Calculated properties

DFT (r2SCAN) predicts that the (001) surface of zirconium dodecaboride [#225] (7.4 Å thick) has a WF of 5.4 eV.

DFT-PBE gives YScFe4 [F-43m] a DOS within ~0.4 eV of E_F of 0.870 states/eV per atom, an electron spin polarization in an energy window around E_F of -4.83 % and a highest spin moment of any atom of 1.670 μ_B.